Simulation summary

1. GaAlBi2 in P-4m2: DFT (PBE) ρ 6.375 g/cm^3, average nearest-neighbor distance 2.791 Å, unit-cell parameter a 4.568 Å, c-axis length 6.424 Å, average of the 4 shortest interatomic distances from the Bi site 2.792 Å
2. HfSnTi2O8 in P2: hybrid DFT (HSE06) theoretical band gap 4.8 eV
3. Pb6S5Se in P-3m1, +4.5% biaxial strain in the (0001) plane: revPBE theoretical band gap 0.2 eV
4. CoSb6Te2 in P-62m, #189: PET-OMat-S (machine-learned potential) lowest Γ-point phonon frequency excluding acoustic modes (imaginary reported as negative) -76.82 cm⁻¹